First-principles data

Calculations on Lu2O16Rb2Te6 [P-1] with r²SCAN yield a calculated least direct gap with spin-orbit coupling of 3.61 eV.